## ScGaAl2O6 in P-3m1, (10-10) surface, 10.9 Å film
DFT (r2SCAN) results
γ$_{surf}$: 1.36 J/m2